Calculated properties

Pb3O4 (Pbam), +0.75% biaxial strain in the (100) plane by M06-SX => calculated band gap 2.1 eV [experiment: unstrained Pb3O4 (red lead, P42/mbc): band gap 2.25 eV]
trigonal HfMoS3Te (P3m1), in the TiMoS3Te lattice by r2SCAN+rVV10 => calculated band gap 0.0 eV
trigonal Ge2PbSSe2 (P-3m1) by HSE => calculated band gap 0.3 eV
orthorhombic BeS2Se2Zn3 (Cmm2), -1% (001) biaxial strain by DD-PBE0 => calculated band gap 3.4 eV